{"formula": "amorphous In-Ga-Zn-O (In:Ga:Zn = 5:1:6)", "case": "O atom (bonded to 4 In at 2.09 to 2.37 Å), defect-free, quenched sample 7", "xc": "HSE06 on r2SCAN geometries", "remark": "such values missed their lab check; a learned potential made the glass", "¹⁷O NMR quadrupolar coupling parameter C_Q [MHz]": 2.99}
{"formula": "amorphous In-Ga-Zn-O (In:Ga:Zn = 3:2:1)", "case": "O atom (bonded to 3 In and 1 Ga; 2.86 Å from the defect) at an O vacancy holding one H (charge +1; as H on metal; the missing O was bonded to 3 In and 1 Ga; nearest metals In at 2.1 Å, In at 2.3 Å, In at 2.3 Å, Ga at 2.4 Å and Ga at 3.7 Å)", "xc": "LAK on r2SCAN geometries", "remark": "such values missed their lab check; a learned potential made the glass", "¹⁷O NMR quadrupolar coupling parameter C_Q [MHz]": -1.61}
{"formula": "amorphous In-Ga-Zn-O (In:Ga:Zn = 1:1:2)", "case": "O atom (bonded to 2 Ga and 1 Zn; to 1 Ga and 2 Zn without the defect; 2.66 Å from the defect) at an O vacancy with one H 4.3 Å away (charge -1; as H on metal; the missing O was bonded to 2 In and 2 Zn; the metals nearest to the vacant site are In at 1.7 Å, Zn at 1.9 Å, Zn at 2.0 Å, Zn at 2.6 Å and Zn at 3.3 Å)", "xc": "LAK on r2SCAN geometries", "remark": "such values missed their lab check; a learned potential made the glass; it may ionize in a larger cell; metals trap two of the electrons, and in HSE06 such forms are almost never as stable as charge +1; includes a lasting rearrangement of the glass; the sign means little, as η is near 1", "¹⁷O NMR quadrupolar coupling parameter C_Q [MHz]": 4.25}
{"formula": "amorphous In-Ga-Zn-O (In:Ga:Zn = 2:3:1)", "case": "O atom (bonded to 2 In and 2 Ga; 3.84 Å from the defect) at interstitial H (charge -1; as a hydroxyl; nearest metals In at 2.6 Å, Ga at 2.8 Å, In at 2.9 Å, Ga at 3.0 Å and In at 3.1 Å)", "xc": "LAK on r2SCAN geometries", "remark": "such values missed their lab check; a learned potential made the glass; metals trap two of the electrons, and in HSE06 such forms are almost never as stable as charge +1; includes a lasting rearrangement of the glass", "¹⁷O NMR quadrupolar coupling parameter C_Q [MHz]": 2.99}
{"formula": "a-Ga2O3", "case": "O atom (bonded to 3 Ga at 1.88 to 1.95 Å), defect-free, quenched sample 8", "xc": "DFT (r2SCAN)", "remark": "such values missed their lab check; a learned potential made the glass", "¹⁷O NMR quadrupolar coupling parameter C_Q [MHz]": 4.84, "quadrupolar asymmetry": 0.23}
{"formula": "amorphous indium-gallium oxide (1:5 In:Ga)", "case": "O atom (bonded to 1 In and 2 Ga; 2.68 Å from the defect) at interstitial H (charge -1; as H on metal; nearest metals Ga at 1.5 Å, In at 2.3 Å, Ga at 2.3 Å, Ga at 3.5 Å and Ga at 3.5 Å)", "xc": "DFT (r2SCAN)", "remark": "such values missed their lab check; a learned potential made the glass; usually not the lowest form at this charge; includes a lasting rearrangement of the glass", "¹⁷O NMR quadrupolar coupling parameter C_Q [MHz]": 4.58, "quadrupolar asymmetry": 0.76}
{"formula": "amorphous In-Zn oxide (In:Zn = 1:5)", "case": "O atom (bonded to 1 In and 3 Zn; to 1 In and 4 Zn without the defect; 2.31 Å from the defect) at an O vacancy (charge +2; the missing O was bonded to 4 Zn; nearest metals Zn at 2.0 Å, Zn at 2.1 Å, Zn at 2.3 Å, Zn at 2.5 Å and Zn at 3.3 Å)", "xc": "LAK on r2SCAN geometries", "remark": "such values missed their lab check; a learned potential made the glass; includes a lasting rearrangement of the glass", "¹⁷O NMR quadrupolar coupling parameter C_Q [MHz]": -2.00}
{"formula": "amorphous In-Zn oxide (In:Zn = 1:2)", "case": "O atom (bonded to 4 Zn; 3.45 Å from the defect) at interstitial H (charge -1; as H on metal; nearest metals Zn at 1.7 Å, Zn at 1.8 Å, In at 2.9 Å, Zn at 3.0 Å and Zn at 3.2 Å)", "xc": "HSE06 on r2SCAN geometries", "remark": "such values missed their lab check; a learned potential made the glass; usually not the lowest form at this charge", "¹⁷O NMR quadrupolar coupling parameter C_Q [MHz]": 1.65}
{"formula": "amorphous indium-gallium oxide (1:2 In:Ga)", "case": "O atom (bonded to 3 Ga; 3.03 Å from the defect) at an O vacancy (charge 0; the missing O was bonded to 2 In and 2 Ga; nearest metals Ga at 1.5 Å, In at 1.8 Å, In at 2.2 Å, Ga at 2.5 Å and Ga at 3.7 Å)", "xc": "DFT (r2SCAN)", "remark": "such values missed their lab check; a learned potential made the glass", "¹⁷O NMR quadrupolar coupling parameter C_Q [MHz]": 4.15, "quadrupolar asymmetry": 0.52}
{"formula": "amorphous In-Ga-Zn-O (In:Ga:Zn = 3:1:1)", "case": "O atom (bonded to 2 In, 1 Ga and 1 Zn; 2.82 Å from the defect) at interstitial H (charge -1; as a hydroxyl; nearest metals Zn at 2.3 Å, In at 2.4 Å, In at 2.5 Å, In at 3.0 Å and In at 3.2 Å)", "xc": "HSE06 on r2SCAN geometries", "remark": "such values missed their lab check; a learned potential made the glass; it may ionize in a larger cell; metals trap two of the electrons, and in HSE06 such forms are almost never as stable as charge +1", "¹⁷O NMR quadrupolar coupling parameter C_Q [MHz]": -3.53}
{"formula": "amorphous In-Ga-Zn-O (In:Ga:Zn = 1:1:4)", "case": "O atom (bonded to 4 Zn at 1.91 to 1.98 Å), defect-free, quenched sample 6", "xc": "HSE06 on r2SCAN geometries", "remark": "such values missed their lab check; a learned potential made the glass", "¹⁷O NMR quadrupolar coupling parameter C_Q [MHz]": -3.10}
{"formula": "amorphous indium-gallium oxide (2:1 In:Ga)", "case": "O atom (bonded to 3 In and 1 Ga; 3.19 Å from the defect) at an O vacancy (charge 0; the missing O was bonded to 2 In and 1 Ga; nearest metals In at 1.7 Å, Ga at 1.9 Å, In at 2.4 Å, In at 3.4 Å and In at 3.4 Å)", "xc": "HSE06 on r2SCAN geometries", "remark": "such values missed their lab check; a learned potential made the glass; it may ionize in a larger cell", "¹⁷O NMR quadrupolar coupling parameter C_Q [MHz]": 4.59}
{"formula": "amorphous gallium-zinc oxide (2:1 Ga:Zn)", "case": "O atom (bonded to 2 Ga and 1 Zn; 3.70 Å from the defect) at interstitial H (charge -1; as a hydroxyl; nearest metals Ga at 2.4 Å, Zn at 2.4 Å, Zn at 2.5 Å, Ga at 3.0 Å and Ga at 3.4 Å)", "xc": "DFT (r2SCAN)", "remark": "such values missed their lab check; a learned potential made the glass; metals trap two of the electrons; includes a lasting rearrangement of the glass", "¹⁷O NMR quadrupolar coupling parameter C_Q [MHz]": 4.50, "quadrupolar asymmetry": 0.40}
{"formula": "amorphous In-Ga-Zn oxide (In:Ga:Zn = 2:1:2)", "case": "O atom (bonded to 2 Ga and 2 Zn at 1.91 to 2.16 Å), defect-free, quenched sample 7", "xc": "DFT (r2SCAN)", "remark": "such values missed their lab check; a learned potential made the glass", "¹⁷O NMR quadrupolar coupling parameter C_Q [MHz]": 1.66, "quadrupolar asymmetry": 0.42}
{"formula": "a-In2O3", "case": "O atom (bonded to 3 In; 3.74 Å from the defect) at interstitial H (charge +1; as a hydroxyl; nearest metals In at 2.4 Å, In at 2.6 Å, In at 2.7 Å, In at 2.9 Å and In at 3.0 Å)", "xc": "HSE06 on r2SCAN geometries", "remark": "such values missed their lab check; a learned potential made the glass", "¹⁷O NMR quadrupolar coupling parameter C_Q [MHz]": 5.19}
{"formula": "amorphous InGaZnO4 (cooled at 270 K/ps)", "case": "O atom (of a hydroxyl; neighbours In at 2.10 Å (which has 5 O), Zn at 2.14 Å (4 O), Zn at 2.23 Å (4 O); H at 0.975 Å; 0.97 Å from the defect) at interstitial H (charge +1; as a hydroxyl; nearest metals Zn at 2.3 Å, Zn at 2.6 Å, In at 2.7 Å, Ga at 2.7 Å and Zn at 2.7 Å)", "xc": "DFT (r2SCAN)", "remark": "such values missed their lab check; a learned potential made the glass", "¹⁷O NMR quadrupolar coupling parameter C_Q [MHz]": -5.93, "quadrupolar asymmetry": 0.44}
{"formula": "amorphous In-Ga oxide (In:Ga = 3:1)", "case": "O atom (bonded to 3 In and 1 Ga; 3.63 Å from the defect) at an O vacancy (charge 0; the missing O was bonded to 2 In and 2 Ga; nearest metals Ga at 1.5 Å, Ga at 1.7 Å, In at 2.5 Å, In at 2.7 Å and In at 3.6 Å)", "xc": "HSE06 on r2SCAN geometries", "remark": "such values missed their lab check; a learned potential made the glass", "¹⁷O NMR quadrupolar coupling parameter C_Q [MHz]": -1.62}
{"formula": "amorphous indium-zinc oxide (1:1 In:Zn)", "case": "O atom (bonded to 2 In and 2 Zn at 1.97 to 2.24 Å), defect-free, quenched sample 6", "xc": "DFT (r2SCAN)", "remark": "such values missed their lab check; a learned potential made the glass", "¹⁷O NMR quadrupolar coupling parameter C_Q [MHz]": 3.25, "quadrupolar asymmetry": 0.89}
{"formula": "amorphous indium-gallium oxide (1:1 In:Ga)", "case": "O atom (bonded to 3 In and 1 Ga at 1.99 to 2.26 Å) (the higher in coupling of 2 such), defect-free, quenched sample 6", "xc": "DFT (r2SCAN)", "remark": "such values missed their lab check; a learned potential made the glass", "¹⁷O NMR quadrupolar coupling parameter C_Q [MHz]": 1.44, "quadrupolar asymmetry": 0.36}
{"formula": "amorphous In-Ga-Zn oxide (In:Ga:Zn = 10:1:1)", "case": "O atom (bonded to 4 In at 2.13 to 2.39 Å), defect-free, quenched sample 6", "xc": "DFT (r2SCAN)", "remark": "such values missed their lab check; a learned potential made the glass", "¹⁷O NMR quadrupolar coupling parameter C_Q [MHz]": 2.03, "quadrupolar asymmetry": 0.57}
{"formula": "amorphous indium-zinc oxide (5:1 In:Zn)", "case": "O atom (bonded to 1 In and 3 Zn; 3.93 Å from the defect) at an O vacancy (charge +2; the missing O was bonded to 4 In; nearest metals In at 2.0 Å, In at 2.5 Å, In at 2.9 Å, In at 3.0 Å and Zn at 3.2 Å)", "xc": "DFT (r2SCAN)", "remark": "such values missed their lab check; a learned potential made the glass; includes a lasting rearrangement of the glass", "¹⁷O NMR quadrupolar coupling parameter C_Q [MHz]": 2.31, "quadrupolar asymmetry": 0.60}
{"formula": "amorphous gallium-zinc oxide (1:5 Ga:Zn)", "case": "O atom (bonded to 2 Ga and 1 Zn; 2.99 Å from the defect) at an O vacancy (charge +2; the missing O was bonded to 2 Ga and 1 Zn; nearest metals Zn at 2.3 Å, Ga at 2.9 Å, Ga at 2.9 Å, Zn at 3.0 Å and Zn at 3.2 Å)", "xc": "HSE06 on r2SCAN geometries", "remark": "such values missed their lab check; a learned potential made the glass; includes a lasting rearrangement of the glass", "¹⁷O NMR quadrupolar coupling parameter C_Q [MHz]": 5.14}
{"formula": "amorphous Ga-Zn oxide (Ga:Zn = 5:1)", "case": "O atom (bonded to 2 Ga and 1 Zn; 2.66 Å from the defect) at an O vacancy holding one H (charge +1; as H on metal; the missing O was bonded to 3 Ga; nearest metals Ga at 1.9 Å, Ga at 2.0 Å, Ga at 2.3 Å, Ga at 3.4 Å and Ga at 3.4 Å)", "xc": "DFT (r2SCAN)", "remark": "such values missed their lab check; a learned potential made the glass", "¹⁷O NMR quadrupolar coupling parameter C_Q [MHz]": 5.73, "quadrupolar asymmetry": 0.45}
{"formula": "amorphous indium-zinc oxide (2:1 In:Zn)", "case": "O atom (bonded to 4 In; 2.80 Å from the defect) at an O vacancy with one H 2.7 Å away (charge -1; as H on metal; the missing O was bonded to 3 In and 1 Zn; the metals nearest to the vacant site are In at 1.5 Å, In at 2.1 Å, Zn at 2.2 Å, In at 2.4 Å and In at 3.7 Å)", "xc": "LAK on r2SCAN geometries", "remark": "such values missed their lab check; a learned potential made the glass; it may ionize in a larger cell; metals trap two of the electrons, and in HSE06 such forms are almost never as stable as charge +1", "¹⁷O NMR quadrupolar coupling parameter C_Q [MHz]": 2.61}
{"formula": "amorphous gallium-zinc oxide (1:1 Ga:Zn)", "case": "O atom (of a hydroxyl; neighbours Zn at 1.96 Å (which has 4 O), Ga at 2.11 Å (5 O), Zn at 2.27 Å (5 O); H at 0.974 Å; 0.97 Å from the defect) at interstitial H (charge -1; as a hydroxyl; nearest metals Zn at 2.4 Å, Zn at 2.5 Å, Ga at 2.6 Å, Ga at 2.8 Å and Zn at 3.0 Å)", "xc": "LAK on r2SCAN geometries", "remark": "such values missed their lab check; a learned potential made the glass; metals trap two of the electrons; includes a lasting rearrangement of the glass", "¹⁷O NMR quadrupolar coupling parameter C_Q [MHz]": -6.14, "quadrupolar asymmetry": 0.17}
{"formula": "amorphous In-Ga-Zn-O (In:Ga:Zn = 4:1:1)", "case": "O atom (bonded to 3 In; 2.79 Å from the defect) at an O vacancy (charge +2; the missing O was bonded to 4 In; nearest metals In at 2.0 Å, In at 2.6 Å, In at 2.6 Å, In at 2.7 Å and In at 3.6 Å)", "xc": "LAK on r2SCAN geometries", "remark": "such values missed their lab check; a learned potential made the glass; includes a lasting rearrangement of the glass", "¹⁷O NMR quadrupolar coupling parameter C_Q [MHz]": 4.23}
{"formula": "amorphous gallium-zinc oxide (1:2 Ga:Zn)", "case": "O atom (bonded to 4 Zn; 3.03 Å from the defect) at interstitial H (charge -1; as H on metal; nearest metals Zn at 1.7 Å, Ga at 1.7 Å, Zn at 2.7 Å, Zn at 3.0 Å and Zn at 3.1 Å)", "xc": "HSE06 on r2SCAN geometries", "remark": "such values missed their lab check; a learned potential made the glass; usually not the lowest form at this charge", "¹⁷O NMR quadrupolar coupling parameter C_Q [MHz]": 4.62}
{"formula": "amorphous indium-zinc oxide (1:3 In:Zn)", "case": "O atom (of a hydroxyl; neighbours Zn at 1.99 Å (which has 4 O), In at 2.22 Å (4 O), Zn at 2.42 Å (5 O); H at 0.978 Å; 0.98 Å from the defect) at interstitial H (charge -1; as a hydroxyl; nearest metals Zn at 2.5 Å, In at 2.5 Å, Zn at 2.6 Å, In at 2.7 Å and Zn at 2.7 Å)", "xc": "LAK on r2SCAN geometries", "remark": "such values missed their lab check; a learned potential made the glass; it may ionize in a larger cell; metals trap two of the electrons, and in HSE06 such forms are almost never as stable as charge +1", "¹⁷O NMR quadrupolar coupling parameter C_Q [MHz]": -5.32, "quadrupolar asymmetry": 0.61}
{"formula": "amorphous In-Ga-Zn-O (In:Ga:Zn = 1:3:6)", "case": "O atom (of a hydroxyl; neighbours Zn at 1.96 Å (which has 4 O), Zn at 2.00 Å (4 O), Zn at 2.21 Å (4 O); H at 0.979 Å; 0.98 Å from the defect) at interstitial H (charge +1; as a hydroxyl; nearest metals Zn at 2.4 Å, Zn at 2.4 Å, Zn at 2.6 Å, Ga at 2.8 Å and Zn at 2.8 Å)", "xc": "LAK on r2SCAN geometries", "remark": "such values missed their lab check; a learned potential made the glass; includes a lasting rearrangement of the glass", "¹⁷O NMR quadrupolar coupling parameter C_Q [MHz]": -5.45, "quadrupolar asymmetry": 0.42}